Calculated properties

Calculations on Bi3SbSe4Cl4 (#8) with rVV10 yield a mean Sb–neighbor distance (6 nearest neighbors) of 2.936 angstrom and a mean Bi–neighbor distance (6 nearest neighbors) of 2.921 angstrom. Calculations on Bi3SbS2Se4 (#6) with r2SCAN+D3(BJ) yield a mean Sb–neighbor distance (6 nearest neighbors) of 2.850 angstrom and a mean Bi–neighbor distance (6 nearest neighbors) of 2.938 angstrom.